trigonal scandium silver selenide ScAgSe2 (space group P-3m1) / SCAN+rVV10 / mean atomic volume: 21.4 Å³/atom